First-principles data

When Ge replacing Ga in Ti₆Ga₂P (space group #189) (1/6 substitution) is calculated with DFT-PBEsol, the energy of substitution is -0.9 eV.
When Ge replacing Pt in fluorite-type platinum dialuminide (space group #225) (1/16 substitution) is calculated with DFT-r2SCAN (remark: doubtful), the energy of substitution is 2.1 eV.
When Sb substituting for Ge (site 1 of 4) in Sn2Si5Ge7 (space group I-4m2) (1 in 14) is calculated with DFT-PBEsol, the energy of substitution is 0.9 eV.
When Ag replacing Pd in Mg₅PdZn₂ (space group #69) (1/8 substitution) is calculated with DFT-PBEsol, the energy of substitution is 0.8 eV.
When Pb replacing Y (site 2 of 3) in monoclinic yttrium oxide (space group #12) (1/12 substitution) is calculated with DFT-r2SCAN, the energy of substitution is 7.8 eV.
We ran r2SCAN+rVV10 on As replacing N in CuPN₂ (space group #122) (1/20 substitution) (remark: doubtful: the cell isn't fully relaxed) and found that its energy of substitution is 3.6 eV.
When Pt substituting for Cu in Ag5Cu (space group P-3m1) (1 in 4) is calculated with TM (remark: doubtful: it includes the strain energy of another functional's geometry), the energy of substitution is -0.5 eV.
We ran PET-MAD-S 1.6+D3(BJ) (machine-learned potential) on As replacing Te in BeCu₂SnTe₄ (space group #82) (1/16 substitution) and found that its energy of substitution is 0.5 eV.
When Ta replacing vanadium in VAgGa (space group #129) (1/8 substitution) is calculated with r2SCAN+rVV10, the energy of substitution is 0.5 eV.
We ran BEEF-vdW on Cu replacing Pd (4-fold site) in Sr₂Pd₃ZnSi₄ (space group #21) (1/9 substitution) (remark: doubtful: it includes the strain energy of another functional's geometry) and found that its energy of substitution is 0.9 eV.
We ran DFT-PBEsol on Ga substituting for Si (6-fold site) in BaSi4O9 (space group P-6c2) (1 in 8) and found that its energy of substitution is 4.9 eV.
When P substituting for S in GeS (space group R3m) (1 in 16) is calculated with DFT-PBEsol, the energy of substitution is 0.9 eV.
We ran vdW-DF3-opt1 on S replacing Se (next to 3 Ta) in ZrTaSe₄ (space group #164) (1/16 substitution) and found that its energy of substitution is -0.5 eV.
When Sn replacing In (site 1 of 3) in AuInBi (space group #156) (1/12 substitution) is calculated with PET-MAD-S 1.6 (machine-learned potential), the energy of substitution is 0.2 eV.
We ran MS1 on Sn replacing Zr in zirconium monosulfide (space group #109) (1/18 substitution) (remark: doubtful: it includes the strain energy of another functional's geometry) and found that its energy of substitution is 4.0 eV.
We ran DFT-r2SCAN on In replacing Zn in UNi₄Zn (space group #216) (1/4 substitution) and found that its energy of substitution is 0.3 eV.